Formula & Theory & Elastic constant C33 [GPa] & Elastic constant C44 [GPa] & Elastic constant C66 [GPa] \\
\hline
monoclinic zirconium dioxide & GGA-PBE & 264 & 72.5 & 115 \\